DFT results

[r²SCAN] EuGaO3 (Pnma): density ρ = 7.94 g/cm^3, E_coh = 5.34 eV atom⁻¹